First-principles data

| Crystal | Symmetry | System | expt. | Functional | Remark | E<sub>surf</sub> [J/m^2] |
|---|---|---|---|---|---|---|
| Fe1 Pt1(11-20) | R-3m, no. 166 | 6.7 Å film | - | EAM (force field) | - | 2.8 |
| Li1 Sb1 Te2(11-20) | R-3m, no. 166 | 8.5 Å film | - | PBE+D3(BJ) | doubtful: it includes the strain energy of another functional's geometry | 0.6 |
| zinc blende GaBi(110) | - | 6.7 Å film | - | DFT (PBEsol) | - | 0.4 |
| hcp Tc(10-10) | - | 7.1 Å film | - | vdW-DF | - | 2.5 |
| ordered Cs<sub>0.5</sub>Rb<sub>0.5</sub>Cl(10-10) | P-3m1, no. 164 | 4.0 Å film | - | DFT (PBEsol) | - | 0.1 |
| rhombohedral Bi(0001) | - | 3.9 Å film | Bi (phase not stated): mean surface energy = 0.55 J/m² (523 K) | r2SCAN meta-GGA | - | 0.2 |
| K1 Lu1 S2(11-20) | R-3m, no. 166 | 4.0 Å film | - | DFT (PBEsol) | doubtful: it includes the strain energy of another functional's geometry | 0.6 |
| Pb3 S1 Te2(100) | I4/mmm, no. 139 | 6.7 Å film | - | MACE-MPA-0 (machine-learned potential) | - | 0.3 |